First-principles data

We ran r2SCAN on YSbO3 in R3m and found that its distance to the next valence band is 0.35 eV.
We ran r2SCAN on NaCd2InO4 in I-42m and found that its hole mass (in the ab plane) is 2.0 m_e and its hole mass (along c) is 2.3 m_e.
When Nb4GaC2 in Cmcm is calculated with r2SCAN, the colour CIELAB (L*) is 77, the colour CIELAB (a*) is 1, the colour CIELAB (b*) is 4 and the colour CIELAB (C*) is 4.
When BaSr4Cu2N4 in P4/ncc is calculated with HSE06, the computed band gap is 0.69 eV.
We ran r2SCAN on Y3BS2 in Fddd and found that its nearest neighbours (Y–B) is 2.62 Å and its nearest neighbours (Y–S) is 2.76 Å.
When PbLa3VO8 in Cmcm is calculated with r2SCAN, the distance to the next valence band is 0.00 eV.
We ran r2SCAN on Sr3Mg2Ga9 in Immm and found that its resistivity times mean free path along worst axis is 24.6 ×10⁻¹⁶ Ω m².
We ran r2SCAN on Ca8NiN2 in C2/m and found that its bulk modulus is 34 GPa.
When TaMn2Pd8 in C2/m is calculated with r2SCAN, the magnetic moment is 0.00 μB per atom.
We ran r2SCAN+U on NaCeCu2F8 in I422 and found that its nearest neighbours (Cu–F) is 1.90 Å, its nearest neighbours (Ce–F) is 2.37 Å and its nearest neighbours (Na–F) is 2.42 Å.
We ran r2SCAN+rVV10 on BiZnO2F in P21/m and found that its nearest neighbours (Zn–F) is 1.93 Å, its nearest neighbours (Zn–O) is 2.01 Å and its nearest neighbours (Bi–O) is 2.10 Å.
We ran r2SCAN on LaIrPdP2 in P4/nmm and found that its resistivity times mean free path along worst axis is 45.5 ×10⁻¹⁶ Ω m².
When Ca2YMoO6 in P21/c is calculated with r2SCAN+U, the volume is 12.9 Å³ per atom.
We ran r2SCAN with spin–orbit coupling on Sr3Y(BO3)3 in R-3 and found that its valence spin splitting is 0.00 meV, its valence spin splitting coefficient α is 0.00 eV Å, its conduction spin splitting is 0.00 meV and its conduction spin splitting coefficient α is 0.00 eV Å.
When VMnFe2 in P4/mmm is calculated with r2SCAN, the resistivity times mean free path along worst axis is 10.8 ×10⁻¹⁶ Ω m² and the spin polarisation of current is 7 %.
When Ba3Pd2Bi7 in Cmmm is calculated with r2SCAN+rVV10, the states at Fermi level with spin-orbit coupling is 0.55 per eV per atom.